Calculated properties

Compound; System; Theory; Remark; C_Q (e²qQ/h) of ⁶⁷Zn [MHz]
glassy InGaZnO4; Zn atom (bonded to 4 O at 1.89 to 2.08 Å), quenched structure 8, no defects; HSE06 on r²SCAN geometries; "such values missed their lab check; a learned potential made the glass"; 21.6